SCAN run on orthorhombic AgCsMgS2 (Cmme) finished: calculated band gap = 2.83 eV
SevenNet-0 (machine-learned potential) run on monoclinic C3O8Si (C2) finished: bulk modulus = 81 GPa
HSE06 run on MgPdAu6 (I4/mmm), (100) surface, 4.0 Å film (remark: doubtful: it includes the strain energy of another functional's geometry) finished: surface energy = 1.13 J/m²
PBEsol run on rhombohedral Al4Ir2LaPd (R-3m) finished: density of states within about 0.2 eV of the Fermi level = 0.401 states/eV per atom, shear modulus (Hill average) = 65.15 GPa, Young's modulus (Hill average) = 165.5 GPa, elastic constant C11 = 256.2 GPa, elastic constant C12 = 94.57 GPa, elastic constant C13 = 66.98 GPa
HSE06 run on La5Ag3 (P4/mmm), (110) surface, 5.3 Å film finished: calculated band gap = 0.00 eV
r2SCAN run on monoclinic S2Se2Y3 (C2/m), (001) surface plane, thickness t = 6.8 Å finished: surface energy = 0.54 J/m²
r2SCAN run on rhombohedral CrV3Zr2 (R-3m), Ta replacing vanadium (Ta(V)), sublattice concentration 1/12 finished: density of states within about 0.4 eV of the Fermi level = 1.336 states/eV per atom
r²SCAN+D3(BJ) run on orthorhombic Al4GeO10Si (Amm2) finished: calculated widest gap near the Fermi level = 5.251 eV, calculated gap between filled and empty levels = 5.251 eV
rSCAN run on monoclinic Br2CdCl4RbSb (C2) (remark: doubtful) finished: hole mass (harmonic mean over directions) = 4.108 m_e
r2SCAN run on In2PAs (Cm) finished: volume = 27.1 Å³ per atom
PBEsol run on phi-AgIn2, As replacing In (AsIn), sublattice concentration 1/16 finished: density of states within about 0.4 eV of the Fermi level = 0.361 states/eV per atom
HSE06 run on tetragonal Ba4BrSbTe2 (I4/mmm), neutral vacancy on the Sb sublattice (VSb), 40-site supercell, all Δμ = 0 relative to the elemental phases (remark: doubtful: it includes the strain energy of another functional's geometry) finished: defect formation energy = 3.48 eV
TASK run on triclinic ordered MgAs0.75P1.25 (P1) finished: hole mass (harmonic mean over directions) = 1.083 m_e
PBEsol run on tetragonal ClK2ORb (P4/mbm) finished: hole mass (harmonic mean over directions) = 1.065 m_e, shear modulus (Hill average) = 11.81 GPa, Young's modulus (Hill average) = 29.75 GPa, elastic constant C11 = 31.67 GPa, elastic constant C12 = 14.58 GPa, elastic constant C13 = 11.29 GPa
r2SCAN run on Sc3Rh2In3 (P-62m), Zn substituting for In, 1 in 9 finished: lattice constant a = 7.424 Å, lattice constant c = 3.260 Å, mean distance from the doped site to its 12 nearest neighbours = 3.060 Å, change in volume per atom = -1.178 %
r2SCAN run on orthorhombic Ge4Nb3Ti3 (Amm2), neutral vacancy on the Ge sublattice (VGe) (site 2 of 3), 40-atom supercell finished: mean outward shift of the defect site's first shell of neighbours = -0.020 Å, largest shift of a host atom = 0.164 Å